Computed values

Cd-Mg-In compound Cd$_{4}$MgIn$_{3}$ in R$\bar{3}$m, #166 / PET-OMat-S (machine-learned potential) / formation enthalpy 0.0 eV/atom
Nb$_{3}$Co$_{2}$PtSi$_{3}$ (niobium cobalt platinum silicide) in P3m1, #156 / MS1 (remark: doubtful: it includes the strain energy of another functional's geometry) / formation enthalpy -0.3 eV/atom
Ta-Pd-Cu-In compound TaPdCuIn in F$\bar{4}$3m, #216 / vdW-DF-cx / formation enthalpy -0.1 eV/atom
Fe$_{3}$PtSi$_{4}$ (iron platinum silicide) in R3, #146 / rMS-RPBEl (remark: doubtful: it includes the strain energy of another functional's geometry) / formation enthalpy -0.5 eV/atom
AlGa$_{2}$NAs$_{2}$ in P3m1, #156 / BEEF-vdW / formation enthalpy -0.2 eV/atom
FePd$_{6}$Sb (iron palladium antimonide) in P4/mmm, #123 / r²SCAN (remark: doubtful: it includes the strain energy of another functional's geometry) / formation enthalpy -0.3 eV/atom
Ta-Co-Pd compound TaCoPd$_{6}$ in P$\bar{6}$m2, #187 / r²SCAN / formation enthalpy -0.2 eV/atom
Cu-Ir-Ga compound Cu$_{3}$IrGa$_{8}$ in Pm$\bar{3}$m, #221 / r²SCAN+SOC / formation enthalpy -0.2 eV/atom
Ta$_{5}$Sb (tantalum antimonide) in P2/m, #10 / PBEsol / formation enthalpy -0.1 eV/atom
Pb$_{3}$Sn$_{2}$Se$_{2}$Te$_{3}$ in R$\bar{3}$m, #166 / vdW-DF2 (remark: doubtful: it includes the strain energy of another functional's geometry) / formation enthalpy -0.4 eV/atom
La-Ni-Ga compound La$_{2}$NiGa$_{10}$ in I4/mmm, #139 / MACE-MPA-0 (machine-learned potential) / formation enthalpy -0.5 eV/atom
Ti-Nb-Al compound TiNbAl$_{6}$ in Cmmm, #65 / PET-OMAD-S (machine-learned potential) / formation enthalpy -0.4 eV/atom
C$_{4}$Br$_{4}$S$_{3}$ in P$\bar{1}$, #2 / rVV10 / formation enthalpy 0.0 eV/atom
HfSnO$_{4}$ (hafnium tin oxide) in I$\bar{4}$m2, #119 / PBEsol / formation enthalpy -2.6 eV/atom
SbAl$_{4}$PAs$_{4}$ in Imm2, #44 / PBEsol / formation enthalpy -0.2 eV/atom
V$_{2}$P (vanadium phosphide) in I4/mcm, #140 / rev-vdW-DF2 (remark: doubtful: it includes the strain energy of another functional's geometry) / formation enthalpy -0.7 eV/atom
UFe4C4 in No. 87 / HSE06 (remark: doubtful) / formation enthalpy 0.3 eV/atom
Tl$_{2}$YBiS$_{4}$ (thallium yttrium bismuth sulfide) in P$\bar{1}$, #2 / PET-OMAD-S (machine-learned potential) / formation enthalpy -0.8 eV/atom
MoZr$_{2}$Ge$_{2}$Si$_{4}$ in C222, #21 / PET-OMat-S (machine-learned potential) / formation enthalpy -0.4 eV/atom
AsS in Cmc21 / mBEEF (remark: doubtful: it includes the strain energy of another functional's geometry) / formation enthalpy 0.2 eV/atom; vs experiment: As4S4 (α, monoclinic, P21/c): formation enthalpy = -146 kJ/mol (298.15 K)
TlHgSbBr6 in P312 / LDA (remark: doubtful: it includes the strain energy of another functional's geometry) / formation enthalpy -0.8 eV/atom
Pt-Ni compound Pt$_{3}$Ni$_{5}$ in P4/mmm, #123 / PET-OMat-S (machine-learned potential) / formation enthalpy -0.1 eV/atom
C4H4N6Te5 in P21/c / r²SCAN+D4 (remark: doubtful: it includes the strain energy of another functional's geometry) / formation enthalpy 0.1 eV/atom
Ag-Au-In compound Ag$_{2}$AuIn$_{4}$ in C2/m, #12 / r²SCAN / formation enthalpy -0.1 eV/atom
Mn-Fe-Pd compound Mn$_{2}$Fe$_{5}$Pd in P4mm, #99 / PBEsol / formation enthalpy 0.1 eV/atom
Mg$_{2}$Al$_{2}$FeS$_{6}$ (magnesium aluminum iron sulfide) in C2/m, #12 / PBEsol / formation enthalpy -1.0 eV/atom
BaIn$_{2}$SnO$_{6}$ (barium indium tin oxide) in R$\bar{3}$, #148 / PBEsol / formation enthalpy -2.0 eV/atom
GaLuO$_{3}$ (gallium lutetium oxide) in P2/m, #10 / SevenNet-0+D3(BJ) (machine-learned potential) / formation enthalpy -2.5 eV/atom
Cd5Cu in P4/mmm / HSE06 (remark: doubtful: it includes the strain energy of another functional's geometry) / formation enthalpy 0.0 eV/atom
Al$_{2}$NaS$_{3}$I in Cm, #8 / vdW-DF-C09 (remark: doubtful: it includes the strain energy of another functional's geometry) / formation enthalpy -1.2 eV/atom
MoPtGa in Cmmm / PBEsol / formation enthalpy -0.2 eV/atom
Cr$_{2}$TaNbC$_{4}$ (chromium tantalum niobium carbide) in P2/m, #10 / PBEsol / formation enthalpy -0.2 eV/atom